First-principles data

Formula & Space group & Case & Theory & Remark & Surface energy σ [J/m²] \\
\hline
Co2PtNi2 & C2/m & (001) surface, 12.1 Å film & DFT (PBEsol) & - & 2.9 \\
perovskite CaCrO$_3$ & - & (001) surface, 7.8 Å thin film & MACE-MPA-0 (machine-learned potential) & not the ground state & 0.8 \\
SrCaGe & F$\bar{4}$3m, #216 & (110) surface, 7.8 Å thin film & DFT (PBEsol) & - & 0.7 \\
HfTiSi & P-62m & (10-10) surface, 18.0 Å film & DFT (PBEsol) & - & 2.6 \\
GaAlGe & F$\bar{4}$3m, #216 & (110) surface, 4.4 Å thin film & DFT (r2SCAN) & - & 0.7 \\
MgHfBi & P4/nmm, #129 & (100) surface, 4.3 Å thin film & DFT (r2SCAN) & - & 1.2 \\
CaSnF$_6$ & Fm$\bar{3}$m, #225 & (001) surface, 8.4 Å thin film & WC & doubtful: it includes the strain energy of another functional's geometry & 0.4 \\
scandium digermanide (ScGe$_2$) & Cmcm, #63 & (100) surface, 3.9 Å thin film & DFT (PBEsol) & - & 1.5 \\
Ca$_2$LaAg$_2$Ge$_2$ & R$\bar{3}$m, #166 & (11$\bar{2}$0) surface, 4.6 Å thin film & DFT (r2SCAN) & - & 0.7 \\
CaB$_2$C$_2$ & I4/mcm, #140 & (100) surface, 8.0 Å thin film & DFT (PBEsol) & - & 2.6 \\
Mn$_3$Co & Fm$\bar{3}$m, #225 & (110) surface, 4.0 Å thin film & MEAM (force field) & - & 1.5 \\
Ti2Pd3 & Cmcm & (100) surface, 7.0 Å film & MEAM (force field) & doubtful & 2.0 \\
MgZr$_6$Bi$_2$ & P$\bar{6}$2m, #189 & (10$\bar{1}$0) surface, 6.7 Å thin film & DFT (r2SCAN) & - & 1.4 \\
Ti$_2$BN & Cmcm, #63 & (100) surface, 6.2 Å thin film & SevenNet-l3i5 (machine-learned potential) & - & 2.8 \\
Zr$_2$AuAg & P4/mmm, #123 & (110) surface, 4.3 Å thin film & DFT (PBEsol) & - & 1.6 \\
CuAlF$_6$ & R$\bar{3}$, #148 & (11$\bar{2}$0) surface, 4.8 Å thin film & LDA+U & doubtful: it includes the strain energy of another functional's geometry & 1.0 \\